First-principles data

compound  symmetry  case  functional  remark  result
Cd1 Ni1 Pt1 Zn1  I-4m2, No. 119  -  DFT-HSE06  -  average DOS within approximately ±0.2 eV of the Fermi level 0.256 states/eV per atom; ⟨vF⟩ 10.11 10⁵ m/s
NiLi3  P4/mmm  on the lattice of NiAu3  DFT-PBEsol  -  average DOS within approximately ±0.2 eV of the Fermi level 0.498 states/eV per atom; ⟨vF⟩ 5.184 10⁵ m/s; Drude ħω_p (rms average over x, y and z) 5.319 eV; intraband plasma frequency ωp (E ∥ ab) 5.535 eV; free-carrier plasma energy in the c direction 4.860 eV; ρ0λ averaged over transport directions 10.75 10⁻¹⁶ Ω m²
Cu1 O2 S1 Si1  Pmc21, No. 26  at 4 GPa  rVV10  -  average DOS within approximately ±0.2 eV of the Fermi level 0.344 states/eV per atom; spin polarization near the Fermi level -50.08 %; maximum local spin moment 0.226 μ_B
Mo4 Pd1 Si5  P4/mmm, No. 123  on the lattice of Ru4PdSi5  MS-B86bl  doubtful  average DOS within approximately ±0.2 eV of the Fermi level 0.871 states/eV per atom